Computed values

[r2SCAN meta-GGA] Gd₃AmZr₄O₁₄ (#166): absolute value of the spin moment μS at the Gd site (SOC included) = 6.82 Bohr magnetons, absolute value of the spin moment μS at the Am site (SOC included) = 5.24 Bohr magnetons, total spin moment M_spin with spin–orbit coupling (SOC) = 15.07 μB per formula unit